Computed values

compound  symmetry  system  theory  remark  result
Nb<sub>3</sub>Cr<sub>5</sub>N<sub>4</sub>  P4mm  -  BEEF-vdW  doubtful  mean density of states in a window of roughly ±0.4 eV centred on E<sub>F</sub> 0.403 states/eV per atom; spin polarization around the Fermi energy -5.47 %; maximum spin magnetic moment on a single atom 2.349 Bohr magnetons
La<sub>2</sub>Au<sub>4</sub>Ga<sub>3</sub>Si  P-4m2  neutral La on the Ga site (LaGa) (4-fold site), supercell of 30 atoms  r²SCAN  -  mean density of states in a window of roughly ±0.4 eV centred on E<sub>F</sub> 0.448 states/eV per atom
LaRh<sub>3</sub>Ga<sub>2</sub>  P6/mmm  Ga-site Hg (HgGa), 16.7% Hg substitution  r²SCAN  -  mean density of states in a window of roughly ±0.4 eV centred on E<sub>F</sub> 0.499 states/eV per atom
NbW<sub>3</sub>  P4<sub>2</sub>/mmc  neutral W on the Nb site (WNb), supercell of 32 atoms  HSE  -  mean density of states in a window of roughly ±0.4 eV centred on E<sub>F</sub> 0.507 states/eV per atom
TaW<sub>2</sub>Mo<sub>3</sub>C<sub>3</sub>  Cm  neutral vacancy on the C sublattice (VC) (next to 2 Mo, 2 Ta and 2 W), supercell of 27 atoms  GGA-PBEsol  -  mean density of states in a window of roughly ±0.4 eV centred on E<sub>F</sub> 0.470 states/eV per atom
YPt<sub>6</sub>B<sub>2</sub>  P-31m  B-site Ga (GaB), 1 of 6 replaced  mBEEF  -  mean density of states in a window of roughly ±0.4 eV centred on E<sub>F</sub> 0.307 states/eV per atom
In2AlGa3N2As4  P1  -  r²SCAN  -  mean density of states in a window of roughly ±0.4 eV centred on E<sub>F</sub> 0.064 states/eV per atom
WGe<sub>2</sub> (tungsten digermanide)  Fmmm  -  r²SCAN  -  mean density of states in a window of roughly ±0.4 eV centred on E<sub>F</sub> 0.228 states/eV per atom
Ir<sub>3</sub>RhAl<sub>4</sub>  I4/mmm  Al-site Ge (GeAl), 1 of 16 replaced  AM05  -  mean density of states in a window of roughly ±0.4 eV centred on E<sub>F</sub> 0.412 states/eV per atom
Hf<sub>4</sub>Co<sub>7</sub>Ge<sub>6</sub>  Im-3m  Co-site vanadium (6-fold site), 14.3% V substitution  AM05+SOC  doubtful: the average over energy may be far from the value at the Fermi level itself, and can even change the other way  mean density of states in a window of roughly ±0.4 eV centred on E<sub>F</sub> 0.758 states/eV per atom
Ti<sub>5</sub>Al<sub>2</sub>CN<sub>2</sub>  R-3m  neutral N on the C site (NC), supercell of 40 atoms  HISS  -  mean density of states in a window of roughly ±0.4 eV centred on E<sub>F</sub> 0.329 states/eV per atom
Pt<sub>4</sub>Pd<sub>5</sub>Ge<sub>4</sub>  P-1  -  vdW-DF3-opt1  -  mean density of states in a window of roughly ±0.4 eV centred on E<sub>F</sub> 0.347 states/eV per atom
ordered ScSe<sub>0.8</sub>S<sub>0.2</sub>  I4/m  neutral vacancy on the Sc sublattice (VSc) (next to 2 S and 4 Se), supercell of 30 atoms  r²SCAN  doubtful: the average over energy may be far from the value at the Fermi level itself, and can even change the other way  mean density of states in a window of roughly ±0.4 eV centred on E<sub>F</sub> 0.505 states/eV per atom
Mn<sub>2</sub>B (dimanganese boride)  I4/mcm  Mn-site Fe (FeMn), 1 of 16 replaced  HSE  -  mean density of states in a window of roughly ±0.4 eV centred on E<sub>F</sub> 0.292 states/eV per atom; spin polarization around the Fermi energy 19.26 %; total spin moment per cell 40.86 Bohr magnetons; maximum spin magnetic moment on a single atom 2.848 Bohr magnetons
Pd4Au2Ag  P1  neutral Au vacancy (next to 3 Ag, 1 Au and 8 Pd), 28-atom cell  HSE12  -  mean density of states in a window of roughly ±0.4 eV centred on E<sub>F</sub> 0.558 states/eV per atom
Ca<sub>3</sub>Ni<sub>7</sub>SiGe  R3m  -  r²SCAN  -  mean density of states in a window of roughly ±0.4 eV centred on E<sub>F</sub> 0.546 states/eV per atom; arithmetic mean of the Voigt and Reuss shear moduli 52.42 GPa; E<sub>VRH</sub> 135.1 GPa; E<sub>mix</sub> (ref. Ca<sub>3</sub>Ni<sub>7</sub>Si<sub>2</sub> and Ca<sub>3</sub>Ni<sub>7</sub>Ge<sub>2</sub>, both R-3m) 3.357 meV per atom; ν<sub>H</sub> 0.288; polycrystalline P-wave velocity 5.467 km s⁻¹